The (100) face of B1 NZr was studied in the study of adsorption in HSE06 (starting from r²SCAN's structures), where its HSE06 ΔE_ads(O) equals -0.834 eV.
Within the study of adsorption in HSE06 (starting from r²SCAN+rVV10's structures), the (102) face of tetragonal Ga₄Sb₂SnTe (I4̄2m) is found to have a HSE06 ΔE_ads(O) of 0.59 eV, a HSE06 ΔE_ads(S) of -0.38 eV and a HSE06 adsorption energy of O relative to that of S of 0.97 eV.